Task: estimate the HSE06 ΔSCF on r2SCAN+rVV10 geometries result for a surface N atom (bonded to 3 Ga, and to C of the adsorbate; 0.1 Å above the adsorbate-free surface's top heavy atom) beside reacted Pt(MeCp)Me3 (split into C8H13Pt (on Ga and N) and CH3 (on Ga)) on bare GaN (10-10) substrate (surface concentration Γ = 1.01 nm⁻²) (remark: its lab check passed, but had no case like this; other products may be lower).
Answer: core-level N 1s binding energy (from the vacuum level of the adsorbate-free surface, calibrated to one measured line) 403.07 eV and core-level N 1s binding-energy shift (relative to the substrate's own line) 1.29 eV

Q: What does PBEsol ΔSCF on r2SCAN+rVV10 geometries give for an N atom (bonded to 2 H and C, and to Ti of the surface) of intact adsorbed aniline on bare anatase-phase TiO2 (101) substrate (surface concentration Γ = 0.86 nm⁻²)?
A: The core-level N 1s binding energy (from the vacuum level of the adsorbate-free surface, calibrated to one measured line) is 405.62 eV.

Task: estimate the PBEsol ΔSCF on r2SCAN+rVV10 geometries result for an N atom (bonded to 2 C and Hf; one of 2 alike) of intact adsorbed Hf(NMe2)4 on clean β-Si3N4(10-10) surface (surface concentration Γ = 0.76 nm⁻²) (remark: its lab check passed, but had no case like this; at best metastable, as a reacted form is lower; a bond of the surface opens).
Answer: core-level N 1s binding energy (from the vacuum level of the adsorbate-free surface, calibrated to one measured line) 404.67 eV and core-level N 1s binding-energy shift (relative to the substrate's own line) 1.01 eV

Task: estimate the HSE06 ΔSCF on r2SCAN+rVV10 geometries result for an N atom (in a molecule with no bond to the surface; bonded to N and C) of intact adsorbed benzotriazole on α-Al2O3 (0001) (hydroxylated, bridging OH: 15.3 nm⁻²) (surface concentration Γ = 0.73 nm⁻²) (remark: its lab check passed, but had no case like this).
Answer: core-level N 1s binding energy (from the vacuum level of the adsorbate-free surface, calibrated to one measured line) 404.12 eV

Task: estimate the PBEsol ΔSCF on r2SCAN+rVV10 geometries result for a surface N atom (bonded to 2 H, and to O of the adsorbate; donating an H bond to O; 2.0 Å above the adsorbate-free surface's top heavy atom) beside reacted O3 (split into HO2 (with H from the slab, on Hf) and H2NO (with NH2 from the slab, with no bond to the surface)) on HfO2(001) (monoclinic, aminated, 3.8 bridging NH2 + 3.8 bridging OH per nm²) (surface concentration Γ = 0.95 nm⁻²) (remark: its lab check passed, but had no case like this; the surface is metastable, as it has a lower form; other products may be lower; less sure, as electrons probably drifted into a level that the hole pulls down).
Answer: core-level N 1s binding energy (from the vacuum level of the adsorbate-free surface, calibrated to one measured line) 406.67 eV

Q: What does LAK ΔSCF on r2SCAN geometries give for an N atom (bonded to 5 Ti at 2.05 to 2.15 Å and 1 Al at 2.32 Å; bonded to the added Al; in the electrode's outer plane) at Al on Zr's site (2.4 Å into the monoclinic ZrO2(010) from the electrode's outer plane) in a stack of TiN(001)–monoclinic ZrO2(010)–TiN(001) sandwich structure (remark: atoms' shifts narrowly missed their lab check; one small model of the interface; the stack has a lower, rebuilt form; includes a wider rearrangement of the stack; the stack's own moments are left out)?
A: The core-level N 1s binding energy (from the Fermi level, calibrated to one measured line) is 396.74 eV and the core-level N 1s binding-energy shift (relative to the mean line inside the electrode without the defect) is -0.23 eV.

Q: What does r2SCAN ΔSCF on r2SCAN+rVV10 geometries give for an N atom (bonded to 2 C and Si) of intact adsorbed SiMe2(NMe2)2 on bare In0.5Ga0.5As (110) substrate (surface concentration Γ = 0.69 nm⁻²) (remark: its lab check passed, but had no case like this; the alloy is an ordered stand-in)?
A: The core-level N 1s binding energy (from the vacuum level of the adsorbate-free surface, calibrated to one measured line) is 403.68 eV.